* N–O bond scission of NO* to N* + O* over Ru(0001): harmonic transition-state theory on r2SCAN+rVV10//rev-vdW-DF2 (remark: the same calculation in rev-vdW-DF2 missed its lab check on barriers) lg(k_fwd/s⁻¹) at 200 °C 3.9, lg(k_fwd/s⁻¹) at 300 °C 5.5, lg(k_fwd/s⁻¹) at 400 °C 6.6, base-10 logarithm of the per-site reverse rate constant in s⁻¹ at 300 °C and unit coverages -17.3